DFT results

Compound, System, Functional, Remark, Result
"AlN (wurtzite), B content 4.17% and La content 4.17% of cation sites", "σ = 0, Al₄₄B₂La₂N₄₈ SQS (one configuration), lowest path found for P reversal of 48 f.u., no constraint on the path", PBEsol, not checked against measurements, switching barrier Eb 72.6 meV per formula unit
"ZnO (wurtzite), Li content 16.7% and In content 16.7% of cation sites", "σ = 0, Zn₃₂Li₈In₈O₄₈ SQS (one configuration), lowest path found for P reversal of 48 f.u., no constraint on the path", PBEsol, not checked against measurements, switching barrier Eb 33.5 meV per formula unit
polar orthorhombic (Pca21) HfO2 with N on 1.56% of the anion sites and H on 1.56% of the anion sites, "stress-free, Hf32O62NH cell, uniform polarization reversal with the polar and spacer layers swapping roles", PBEsol, not checked against measurements; another path to the same state is lower, switching barrier Eb 101.9 meV per formula unit
wurtzite GaN with Lu on 33.3% of the cation sites, "(0001) film at 0% biaxial strain, one quasi-random Ga32Lu16N48 cell, lowest unconstrained path found for polarization reversal in 48 formula units", r2SCAN, not checked against measurements, switching barrier Eb 68.8 meV per formula unit
Ti-alloyed polar Pca2₁ HfO₂ with Ti on 6.25% of cation sites, "(111) thin film, in-plane biaxial strain -2%, one Hf₃₀Ti₂O₆₄ quasirandom supercell, homogeneous ferroelectric switching along the Pbcm path in which O²⁻ penetrates the cation planes", r2SCAN+rVV10, not checked against measurements, "switching barrier Eb 133.4 meV per formula unit; energy of the polarization-reversed state with respect to the starting state, for a fixed dopant arrangement -3.3 meV per formula unit; half of the polarisation reversal 2P_s along the c-axis 66.3 μC/cm2; out-of-plane Ps 39.6 μC/cm2"
"AlN (wurtzite), Ca content 8.33% and Hf content 8.33% of cation sites", "film orientation (0001), biaxial strain +1%, one Al₄₀Ca₄Hf₄N₄₈ SQS, switching path: uniform, via layered hexagonal", r2SCAN+rVV10, not checked against measurements, "switching barrier Eb 297.7 meV per formula unit; energy of the polarization-reversed state with respect to the starting state, for a fixed dopant arrangement 14.3 meV per formula unit; half of the polarisation reversal 2P_s along the c-axis 117.2 μC/cm2"
"V/N co-substituted polar orthorhombic ZrO₂, V at 3.12% of the cation sublattice and N at 1.56% of the anion sublattice", "zero stress, one Zr₃₁VO₆₃N SQS supercell, coherent switching, oxygen moving across the cation planes, Pbcm pathway", r2SCAN+rVV10, not checked against measurements, "switching barrier Eb 125.0 meV per formula unit; energy of the polarization-reversed state with respect to the starting state, for a fixed dopant arrangement 0.1 meV per formula unit; half of the polarisation reversal 2P_s along the c-axis 69.2 μC/cm2"
cation-codoped polar orthorhombic Hf₀.₅Zr₀.₅O₂ containing Y (6.25% of cation sites) and Ta (6.25% of cation sites), "(001) film under +2% biaxial strain, one quasirandom Hf₁₄Zr₁₄Y₂Ta₂O₆₄ supercell, lowest of the unconstrained polarization-reversal paths found, 32 f.u. reversed", LDA, not checked against measurements; the path passes a structure below both polar states; its saddle is one of uniform reversal, switching barrier Eb 20.4 meV per formula unit
polar orthorhombic (Pca21) Hf0.25Zr0.75O2 with Y on 12.5% of the cation sites and compensating vacancies on 3.12% of the O sites, "stress-free, one quasi-random Zr21Hf7Y4O62 cell, uniform polarization reversal with the polar and spacer layers swapping roles", r2SCAN+rVV10, not checked against measurements; a more distorted form of the stress-free polar phase is lower, "switching barrier Eb 29.3 meV per formula unit; energy of the polarization-reversed state with respect to the starting state, for a fixed dopant arrangement 23.3 meV per formula unit; half of the polarisation reversal 2P_s along the c-axis 40.9 μC/cm2"
polar orthorhombic (Pca21) HfO2 with Gd on 6.25% of the cation sites and compensating vacancies on 1.56% of the O sites, "(001) film at -2% biaxial strain, one quasi-random Hf30Gd2O63 cell, uniform polarization reversal with the polar and spacer layers swapping roles", HSE06 on r2SCAN+rVV10 geometries, not checked against measurements, switching barrier Eb 64.2 meV per formula unit
wurtzite ZnO with Li on 4.17% of the cation sites and compensating vacancies on 2.08% of the O sites, "stress-free, one quasi-random Zn46Li2O47 cell, uniform polarization reversal through the layered hexagonal structure", PBEsol, not checked against measurements, "switching barrier Eb 101.8 meV per formula unit; energy of the polarization-reversed state with respect to the starting state, for a fixed dopant arrangement 0.2 meV per formula unit; half of the polarisation reversal 2P_s along the c-axis 82.7 μC/cm2"
Er-doped polar orthorhombic ZrO₂ (Pca2₁) with Er on 6.25% of cation sites and charge-compensating vacancies on 1.56% of O sites, "ε = +2% (biaxial), (001) film, Zr₃₀Er₂O₆₃ SQS supercell, uniform P reversal along the tetragonal-mediated path", HSE06 on r2SCAN+rVV10 geometries, "not checked against measurements; the tetragonal structure is no minimum here, so the path may pass by others", switching barrier Eb 34.2 meV per formula unit